compound & system & functional & remark & result \\
\hline
loss of one H atom from adsorbed CH3CH(CH3)NCH2 to the Al/Co-terminated CoAl(110) surface, leaving CH3CH(CH3)NCH* and H* & - & r2SCAN+rVV10//rev-vdW-DF2 & the same calculation in rev-vdW-DF2 missed its lab check; the slab's lower magnetic state isn't used & activation barrier relative to the adsorbed reactant 0.04 eV; apparent activation energy relative to the gas-phase reactant -2.42 eV \\
the reaction Ru(dmbd)* → Ru(CH3C(CH)C(CH2)CH3)* + H* on Ru(10-11) & dmbd: 2,3-dimethylbutadiene & optB88-vdW//rev-vdW-DF2 & the same calculation in rev-vdW-DF2 missed its lab check & activation barrier relative to the adsorbed reactant 0.55 eV \\
C2H2(ads) → CHC(ads) + H(ads) on Ni-terminated δ-Ni2Si(100) (axes b < a < c) & - & RPBE//rev-vdW-DF2 & - & activation barrier relative to the adsorbed reactant 1.15 eV; apparent activation energy relative to the gas-phase reactant -0.28 eV \\
CH2CHCHCH2* → CH2CHCHCH* + H* on the Si-terminated C54-TiSi2(111) surface & - & optB88-vdW//rev-vdW-DF2 & the same calculation in rev-vdW-DF2 missed its lab check & activation barrier relative to the adsorbed reactant 1.00 eV; apparent activation energy relative to the gas-phase reactant -0.20 eV \\
CH2C(O)CHNCH* → CH2C(O)CHNC* + H* on Cu(111) & - & r2SCAN+rVV10//rev-vdW-DF2 & the same calculation in rev-vdW-DF2 missed its lab check & activation barrier relative to the adsorbed reactant 0.84 eV \\
C2H5* ⟶ C2H4* + H* at the Al-terminated (110) facet of γ-phase TiAl & - & RPBE//rev-vdW-DF2 & - & activation barrier relative to the adsorbed reactant 1.17 eV \\
reaction Ti(N(CH3)2)3(Cp)* → Ti(N(CH3)2)3* + (Cp)* on Si-terminated TiSi(210) (axes b < c < a) & - & optB88-vdW//rev-vdW-DF2 & the same calculation in rev-vdW-DF2 missed its lab check & activation barrier relative to the adsorbed reactant 0.66 eV; apparent activation energy relative to the gas-phase reactant -0.68 eV \\
cleavage of adsorbed cyclo[CH(SiH2)CHCHCHCH] into adsorbed cyclopentadienyl and adsorbed SiH2 on the mixed Co/Si-terminated CoSi(100) surface & - & optB88-vdW//rev-vdW-DF2 & the same calculation in rev-vdW-DF2 missed its lab check & activation barrier relative to the adsorbed reactant 0.79 eV \\
the reaction cyclo[CH2CH2CH2CH2CH2CH2]* → cyclo[CH2CH2CH2CH2CH2CH]* + H* on N/Ti-terminated TiN(100) & - & r2SCAN+rVV10//rev-vdW-DF2 & the same calculation in rev-vdW-DF2 missed its lab check & activation barrier relative to the adsorbed reactant 1.46 eV; apparent activation energy relative to the gas-phase reactant 0.89 eV \\
the reaction CH3CCHN(CH3)CH3* → CH3CCN(CH3)CH3* + H* on Al/Ni-terminated NiAl(110) & - & optB88-vdW//rev-vdW-DF2 & the same calculation in rev-vdW-DF2 missed its lab check & activation barrier relative to the adsorbed reactant 0.78 eV \\
the reaction Ir(EtCp)(chd)* → Ir(EtCp)* + chd* on Ir(211) precovered with 1.6 (EtCp) per nm² & 1.82 nm² cell, chd: 1,3-cyclohexadiene & optB88-vdW//rev-vdW-DF2 & the same calculation in rev-vdW-DF2 missed its lab check on clean surfaces' barriers & activation barrier relative to the adsorbed reactant 0.68 eV; apparent activation energy relative to the gas-phase reactant -2.23 eV \\
CH2CHCH2* → CH2CCH2* + H* on Mo(111) & - & RPBE//rev-vdW-DF2 & - & activation barrier relative to the adsorbed reactant 0.82 eV \\
the reaction Ir(C2H4)(CO)3* → Ir(CO)3* + C2H4* on Al/Ir-terminated IrAl(110) & - & r2SCAN+rVV10//rev-vdW-DF2 & the same calculation in rev-vdW-DF2 missed its lab check; the barrier may be too low, as DFT didn't follow the whole path; the barrier may be far too high, as the path may not begin at the reactant's lowest pose & activation barrier relative to the adsorbed reactant 0.85 eV \\
bond cleavage in CH3NH* yielding CH2NH* and H* on the Mo/N-terminated (001) facet of β-phase Mo2N & - & RPBE//rev-vdW-DF2 & - & activation barrier relative to the adsorbed reactant 0.98 eV \\
dissociation of adsorbed CH3C(CH)CH2 into CH3C(C)CH2* and H* on Al-terminated RuAl(100) & - & rev-vdW-DF2 & this method missed its lab check & activation barrier relative to the adsorbed reactant 1.06 eV \\
TaNBr2* dissociation into TaBr2* and N* on the N-terminated ε-TaN(10-11) surface & - & RPBE//rev-vdW-DF2 & the saddle has no imaginary mode on a rigid slab & activation barrier relative to the adsorbed reactant 1.62 eV \\
reaction COH* → OH* + C* on Ni/Si-terminated NiSi(010) (axes b < a < c) & - & optB88-vdW//rev-vdW-DF2 & the same calculation in rev-vdW-DF2 missed its lab check & activation barrier relative to the adsorbed reactant 0.49 eV \\
the reaction Al(acac)(CH3)2* → Al(acac)(CH3)* + CH3* on Rh(211) & acac: acetylacetonate & r2SCAN+rVV10//rev-vdW-DF2 & the same calculation in rev-vdW-DF2 missed its lab check; an earlier saddle may be higher; the slab's lower magnetic state isn't used & activation barrier relative to the adsorbed reactant 0.02 eV; apparent activation energy relative to the gas-phase reactant -2.82 eV \\
splitting of adsorbed Al(N(CH3)2)2Br into surface-bound Al(N(CH3)2)2 and one bromine adatom on the aluminum-terminated (110) face of Al3Ti & - & optB88-vdW//rev-vdW-DF2 & the same calculation in rev-vdW-DF2 missed its lab check & activation barrier relative to the adsorbed reactant 0.34 eV; apparent activation energy relative to the gas-phase reactant -2.54 eV \\
the reaction Al(C2H5)(Cp)* → Al(Cp)* + C2H5* on Al/Rh-terminated RhAl(110) & - & optB88-vdW//rev-vdW-DF2 & the same calculation in rev-vdW-DF2 missed its lab check & activation barrier relative to the adsorbed reactant 0.91 eV \\
the reaction HCHO* → CH2* + O* on Si-terminated ZrSi2(021) (axes c < a < b) & - & rev-vdW-DF2 & this method missed its lab check & activation barrier relative to the adsorbed reactant 0.63 eV; apparent activation energy relative to the gas-phase reactant -1.27 eV \\
reaction SiN(C(CH3)(NCH(CH3)2))(CH(CH3)2)* → iPr-amd* + Si* on Co(0001) & iPr-amd: N,N'-diisopropylacetamidinate & r2SCAN+rVV10//rev-vdW-DF2 & the same calculation in rev-vdW-DF2 missed its lab check; its magnetic state may differ from rev-vdW-DF2's; the barrier may be far too high, as the path may not begin at the reactant's lowest pose & activation barrier relative to the adsorbed reactant 0.82 eV \\
reaction iPr-amd* → CH3CH(CH3)NC(CH2)NCH(CH3)CH3* + H* on Si-terminated CoSi2(111) & iPr-amd: N,N'-diisopropylacetamidinate & optB88-vdW//rev-vdW-DF2 & the same calculation in rev-vdW-DF2 missed its lab check & activation barrier relative to the adsorbed reactant 0.81 eV \\
splitting of WO(OH)* into co-products WO* and OH* on the (110) face of tungsten & - & r2SCAN+rVV10//rev-vdW-DF2 & the same calculation in rev-vdW-DF2 missed its lab check & activation barrier relative to the adsorbed reactant 1.20 eV \\